DFT results

PBEsol gives the Ti-Au-Al compound Ti<sub>3</sub>AuAl<sub>2</sub> [Cmmm] a formation energy per atom of -0.46 eV atom⁻¹.
PBEsol predicts that In2Ga4As3Sb3 [P31m] has a formation energy per atom of -0.16 eV atom⁻¹.
LDA gives Cs4Rb4ZnHgBi4 [C2/m] (remark: doubtful: it includes the strain energy of another functional's geometry) a formation energy per atom of -0.40 eV atom⁻¹.
r2SCAN gives LaSeCl [Pnma] a formation energy per atom of -2.56 eV atom⁻¹.
r2SCAN gives rubidium tin chloride (RbSn<sub>2</sub>Cl<sub>5</sub>) [I4/mcm] a formation energy per atom of -1.44 eV atom⁻¹.
HSE06 predicts that the Rh-Sn compound Rh<sub>3</sub>Sn<sub>4</sub> [R-3m] (remark: doubtful: it includes the strain energy of another functional's geometry) has a formation energy per atom of -0.54 eV atom⁻¹.
PBEsol predicts that Al<sub>2</sub>Ga<sub>4</sub>AsP<sub>5</sub> [P1] has a formation energy per atom of -0.43 eV atom⁻¹.
PET-OMAD-S (machine-learned potential) gives Ca<sub>3</sub>Cu<sub>3</sub>AsPSb [P-62c] a formation energy per atom of -0.74 eV atom⁻¹.
PBEsol predicts that Pb<sub>5</sub>STe<sub>2</sub>Se<sub>2</sub> [Imm2] has a formation energy per atom of -0.45 eV atom⁻¹.
PBEsol predicts that Ba2CaTaO6 [C2/m] has a formation energy per atom of -2.88 eV atom⁻¹.
TPSS gives indium aluminum antimonide (InAl<sub>2</sub>Sb<sub>3</sub>) [Imm2] (remark: doubtful: it includes the strain energy of another functional's geometry) a formation energy per atom of -0.11 eV atom⁻¹.
r2SCAN+rVV10 predicts that Mo<sub>2</sub>SSe<sub>2</sub>Te [P-6m2] (remark: doubtful: it includes the strain energy of another functional's geometry) has a formation energy per atom of -0.67 eV atom⁻¹.
LDA predicts that In<sub>3</sub>Ga<sub>3</sub>STe<sub>5</sub> [Cm] (remark: doubtful: it includes the strain energy of another functional's geometry) has a formation energy per atom of -0.36 eV atom⁻¹.
PBEsol+D3 predicts that ordered In<sub>0.5</sub>Al<sub>0.5</sub>Cl<sub>3</sub> [C2] (remark: doubtful: it includes the strain energy of another functional's geometry) has a formation energy per atom of -1.55 eV atom⁻¹.
PBEsol gives KIn<sub>2</sub>ClBr<sub>2</sub> [I4/mmm] a formation energy per atom of -1.11 eV atom⁻¹.
mBEEF gives TiW3 [Fm-3m] (remark: doubtful: it includes the strain energy of another functional's geometry) a formation energy per atom of -0.06 eV atom⁻¹.